Simulation summary

formula  symmetry  case  theory  remark  result
amorphous In-Ga-Zn-O (In:Ga:Zn = 2:2:1)  -  Ga atom (bonded to 5 O at 1.85 to 2.07 Å), pristine, quenched model 3  r2SCAN  such values missed their lab check; a learned potential made the glass  C_Q (e²qQ/h) of ⁷¹Ga -15.2 MHz; η (EFG) 0.71
the gas-phase dissociative ionization e⁻ + SbHMe → SbH + CH3⁺ + 2 e⁻  -  -  CCSD(T)//ωB97X-D3(BJ)  not checked against measurements  thermodynamic threshold energy at 0 K 11.95 eV
corundum (alumina)  -  carbon at an interstitial site, N↑ − N↓ equivalent to 1 μB at q = +3 and 0 μB at q = +2  HSE06  the same atoms are lower as another defect; such energies were too low in their lab check  vertical emission energy for radiative capture of an electron by the defect in charge state +3 3.00 eV; Franck-Condon photoionization energy for electron release from charge +2 8.08 eV; vertical excitation energy from the VBM to the defect level, initial charge state +3 5.12 eV
reaction Mo(CH2CHCH2)Cp(CO)2* → MoCp(CO)2* + CH2CHCH2* on Mo(321)  -  -  rev-vdW-DF2  this method missed its lab check; the barrier may be far too high, as the path may not begin at the reactant's lowest pose; no saddle was found on the path  Ea along the proposed path (from the adsorbed reactant) 1.00 eV; E_max of the proposed path vs. gas-phase reactant -4.69 eV
TaP  I41md  free-standing 0.92 nm diameter [110] nanowire, 20 atoms per repeat, as Ta10P10, 300 K, current along the wire  r2SCAN  not checked against measurements  ballistic conductance Gb 3.18 G₀; ballistic conductance normalised to cross-sectional area 0.368 ×10¹⁵ S/m²; Sharvin conductance per unit area relative to the bulk value 6.82; conductivity ratio σ/σ_bulk assuming equal, constant relaxation times 5.60
the first transition state in the aqueous cleavage of the Ge-H bond of GeH(GeH3)(OH)-H (a cluster model of germanium) by OH⁻  -  3 further explicit waters, etchant at 1 mol/L, associative path; at this point: Ge-O forms and H transfer  ωB97M-V/SMD//B3LYP-D4  -  WBI(Ge–H_leaving) 0.93; IAO partial charge of the central Ge 0.69 e; leaving H atom charge (IAO) -0.12 e; WBI of the forming Ge–O bond 0.13
Cp/Si-terminated TaSi2(10-12)  -  slab cell with a surface area of 2.04 nm²  rev-vdW-DF2  -  Φ(θ = 2.0 nm⁻²) 4.11 eV; mean net charge per adsorbate from Bader analysis, coverage 2.0 per nm² -0.64 e; Φ(θ = 2.9 nm⁻²) 4.04 eV; mean net charge per adsorbate from Bader analysis, coverage 2.9 per nm² -0.73 e; Φ(θ = 3.4 nm⁻²) 4.12 eV; mean net charge per adsorbate from Bader analysis, coverage 3.4 per nm² -0.63 e
gas-phase elimination of the OH⁻ anion from NbO(OH)3⁻ to leave NbO(OH)2  -  -  ωB97M-V//ωB97X-D3(BJ)  not checked against measurements  dissociation energy D_0 3.59 eV
amorphous HfO2 with 6.7 OH/nm²  -  reaction AlMe3 → AlMe2* + Me* (AlMe3 = trimethylaluminium), in-plane cell area 1.19 nm²  HSE06-D3(BJ)//r2SCAN+rVV10  not checked against measurements; one patch of a glass that a learned potential made  reaction energy from the separated reactants to the adsorbed products -1.81 eV
gallium nitride (GaN)  -  gallium-site beryllium, N↑ − N↓ equivalent to 1 μB at q = 0 and 0 μB at q = -1  DD-r2SCAN + one-dimensional multiphonon theory with HSE06 coupling  this level is far from its measurements; from an extrapolated curve; other routes probably dominate; such values missed their lab check badly, and real capture can be far faster  direct multiphonon hole capture cross-section at 300 K, charge state -1 6.5e-17 cm²
cubic yttrium oxide  -  complex of an oxygen vacancy and an oxygen vacancy, lowest-energy structure taken separately for each charge  r2SCAN  the supercell may bias an open shell's anisotropy; not checked against measurements  lowest principal value of the defect elastic dipole, q = -1, Fermi energy at the valence-band maximum (expansion positive) 2.6 eV; middle of the three eigenvalues of the elastic dipole P, charge state q = -1, Fermi level pinned at the VBM, P > 0 for expansion 4.5 eV; most positive principal value of the elastic dipole tensor for charge state -1, Fermi level pinned at the VBM (positive for an expansive defect) 4.8 eV
gas-phase reaction Ni(CO)4 → Ni(CO)3 + CO  -  -  PBE0-D3(BJ)  -  Ni-C bond length to the leaving ligand in the reactant 1.805 Å; total Mayer-Wiberg bond order to the leaving ligand 0.59; relaxed force constant of the bond that breaks 223 N/m; QTAIM charge of the leaving ligand in the reactant -0.12 e; electronic dissociation energy to frozen fragments 164 kJ/mol
the reaction Mo(C6H6)(NH3)* → Mo(C6H6)(NH2)* + H* on Mo/N-terminated β-Mo2N(001)  -  -  harmonic transition-state theory on rev-vdW-DF2  this method missed its lab check on barriers  log₁₀(k_−1/s⁻¹), reverse step, per site with θ = 1 for each reacting adsorbate, T = 300 °C -0.5
fluorite CoSi2 Σ11 (113)[1-10] STGB containing Mg substituted for Si  -  solute coverage of 2.13 nm⁻²  r2SCAN  -  shortest magnesium-cobalt distance 2.50 Å; shortest magnesium-silicon distance 2.64 Å; net Bader charge of the Mg solute atom 1.59 e; expansion normal to the boundary relative to the clean boundary 0.12 Å
t-Hf0.5Zr0.5O2 (112) slab in vacuum (P42/nmc, 12 cation layers)  -  clean slab, Hf and Zr on alternating planes, indexed to a 3.6 × 3.6 × 5.2 Å bulk cell  PBEsol on r2SCAN+rVV10 geometries  not checked against measurements; it may have no barrier to the lower form; only metastable  surface formation energy (mean of both faces) 1.58 J/m^2; E − E(bulk monoclinic P21/c) 407.3 meV per cation; absolute value of the vacuum-level discontinuity across the film 0.00 eV
the gas-phase silylation Ru(C2H5)Cp(CO)2 + Si2H6 → Ru(SiH3)Cp(CO)2 + SiH3CH2CH3  -  -  r2SCAN-D4//ωB97X-D3(BJ)  not checked against measurements  298 K reaction enthalpy -111.5 kJ/mol
Bi-doped Ge (Fd-3m, 3.4×10²⁰ cm⁻³, 0.781 at.% substitutional Bi)  -  periodically doped with neutral impurities, r2SCAN cell parameters from before doping, excluding SOC, CB edge read at the L point  HSE06 on r2SCAN geometries  not checked against measurements  E(lowest split CBM level, doped) − E_CBM(undoped) -0.171 eV; spectral weight of the lowest level of the split conduction band edge 19 %; ΔE of the second-lowest split CBM level (doped minus undoped) -0.032 eV; unfolded spectral weight of the second-lowest component of the split conduction band minimum 75 %
gas-phase dissociative ionization e⁻ + Ru(allyl)Cl(CO) → RuCl(CO) + allyl⁺ + 2 e⁻  -  -  B2GP-PLYP-D3(BJ)//ωB97X-D3(BJ)  not checked against measurements; a ground state's spin is unsure  thermodynamic threshold energy at 0 K 11.65 eV
gaseous SH(NEt2)⁺  -  doublet, cation of: (diethylamido)hydridosulfur  ωB97X-D3(BJ)  -  net atomic charge of sulfur in the Hirshfeld scheme 0.31 e; Hirshfeld (stockholder) charge of the terminal H directly attached to the central S 0.12 e; q_Hirshfeld(NEt2) 0.57 e; Hirshfeld spin density on S 0.39; Hirshfeld spin density on the terminal H of the central S atom 0.01; Hirshfeld spin population of the diethylamido group 0.60
V_O in amorphous In-Ga-Zn-O (In:Ga:Zn = 4:2:3 at. ratio)  -  168-atom model no. 1  DD-PBE0 + transition-state theory with r2SCAN prefactors  a learned potential made the glass; not checked against measurements  log10 of the defect diffusivity in cm²/s, charge +2, 100 °C -22.1; log10 of the defect diffusivity in cm²/s, charge +2, 200 °C -17.4; log10 of the defect diffusivity in cm²/s, charge +2, 300 °C -14.3; log10 of the defect diffusivity in cm²/s, charge +2, 400 °C -12.2
gas-phase dissociative electron attachment e⁻ + RhCp(chd) → Rh(chd) + Cp⁻  -  chd: 1,3-cyclohexadiene  ωB97M-V//ωB97X-D3(BJ)  not checked against measurements  thermodynamic threshold energy at 0 K 2.63 eV
silicon (Si)  -  complex of carbon at an interstitial site and a substitutional tin dopant, charge -1, spin 1/2, about Cs symmetry, nucleus: Si with 1 C at 1.79 Å, 2 Si at 2.31 Å and 1 Sn at 2.62 Å, 2.67 Å from the atom with the most spin  HSE06  probably depends on the cell's size  ∫(ρ↑ − ρ↓) dV over the atom's Voronoi cell 0.031 electrons; integrated s spin density inside the atomic PAW sphere 0.005 electrons; spin-up minus spin-down p occupation in the atom's PAW sphere 0.003 electrons; atomic d spin population ρd (PAW sphere) 0.004 electrons
amorphous indium-zinc oxide (1:1 In:Zn)  -  O atom (neighbours Zn at 2.05 Å (which has 4 O), In at 2.11 Å (4 O), Zn at 2.14 Å (5 O), Zn at 2.14 Å (5 O); 2.36 Å from the defect) at an O vacancy holding one H (charge -1; as H on metal; the missing O was bonded to 3 In and 1 Zn; nearest metals In at 1.7 Å, In at 2.3 Å, In at 2.5 Å, In at 2.5 Å and Zn at 3.5 Å)  r2SCAN  such values missed their lab check; a learned potential made the glass; it may ionize in a larger cell; metals trap two of the electrons, and in HSE06 such forms are almost never as stable as charge +1  ¹⁷O quadrupole coupling constant (C_Q) -3.38 MHz; η (EFG) 0.71
rock salt AlN with Be on 4.17% of the cation sites and O on 4.17% of the anion sites  -  stress-free, one quasi-random Al46Be2N46O2 cell  r2SCAN  the same calculation in HSE06 missed its lab check  calculated bandgap (counting any defect levels) 5.52 eV
breaking of the Si-N bond in a cluster model of SiCN, Si(NH2)3-N(CH3)SiH3, by HF with H3O⁺ participation in the aqueous phase  -  explicit solvation by 3 extra waters, 1 molar etchant in preassociated form, associative channel  r2SCAN-D4/SMD//B3LYP-D4  this method missed its lab check; the change with temperature is unreliable; probably overstates the barrier, as another protonated group would leave first; a lower path may exist; ωB97M-V's Si-N barriers are far below those from measured etch rates  log10 of the per-bond transition state theory rate in s⁻¹ at 80 °C with 1 M preformed etchant complex 6.6
the Σ27 (552)[1-10] symmetric tilt grain boundary in bcc Ta  -  -  r2SCAN  not checked against measurements  ideal work of cleavage of the bulk crystal on the GB planes 5.66 J/m^2
amorphous In-Ga-Zn-O (In:Ga:Zn = 1:3:2)  -  O atom (bonded to 3 Ga; 2.58 Å from the defect) at interstitial H (charge -1; as H on metal; nearest metals Zn at 1.6 Å, Ga at 1.8 Å, Zn at 2.8 Å, Zn at 2.9 Å and Ga at 2.9 Å)  r2SCAN  not checked against measurements; a learned potential made the glass; usually not the lowest form at this charge; without the cell's charged background, about 0.2 eV higher per unit of positive charge; with the core hole its sign may differ  initial-state O 1s binding energy relative to the average for oxygen in the defect-free film 0.31 eV; initial-state oxygen 1s core-electron binding energy minus that of the same atom without the defect -0.20 eV
wurtzite Al0.67Sc0.33N with Y on 16.7% of the cation sites  -  (0001) film at +3% biaxial strain, one quasi-random Al24Sc16Y8N48 cell  LDA  not checked against measurements  cell length a 3.494 Å; lattice constant c 4.614 Å
SiOCH, modeled as methylated amorphous SiO2 with 2.8 Si-CH3 and 1.4 OH per nm²  -  reaction O-[C3H9Si]* + TaCl5 → O-TaCl4* + [C3H9Si]Cl at a full inhibitor layer of (dimethylamino)trimethylsilane (bound by SiMe3(NMe2) + H* → SiC3H9* + C2H7N; 0.7 per nm²), in-plane cell area 1.45 nm²  r2SCAN+rVV10  one patch of a glass that a learned potential made; the slab may have a lower form  transition-state Bader charge of the reacting O atom -1.52 e; transition-state Bader charge of the reacting Si atom 2.86 e; transition-state Bader charge of the reacting Ta atom 2.67 e; transition-state Bader charge of the reacting Cl atom -0.62 e
S replacing Al at the coincidence interface of RhAl(110) with O-terminated α-quartz SiO2(0001)  -  solute replacing Al, d = 0.5 Å from the interface plane, solute density 1/1.25 nm⁻², coincidence cell 10:6, twist 0°, ε(SiO2) = 0.9%, -1.1%  r2SCAN  not checked against measurements; an idealized interface, with no sites tried inside the SiO2; the partner has distorted; a lower structure may exist  E_seg relative to a substitutional site in bulk RhAl (negative if bound) -1.52 eV
reaction InH(OH)2(g) + e⁻ → In(OH)2⁻(g) + H(g)  -  -  CCSD(T)//ωB97X-D3(BJ)  not checked against measurements  thermodynamic threshold energy at 0 K 0.47 eV
W(110) with 8.0 F per nm² on its terrace  -  etch step *WOF + *F → WOF2(g) (the W is an adatom, and takes F from the terrace), 1.13 nm² cell  r2SCAN+rVV10  other bonds change too; the saddle may be that of another motion  transition-state Bader charge of the reacting F atom -0.72 e